Simulation summary

According to DFT (LDA), cubic Ag1 Nb1 [Pm-3m] has a mixing enthalpy (reference states: Nb and Ag, both in space group Im-3m) of 495.8 meV atom⁻¹.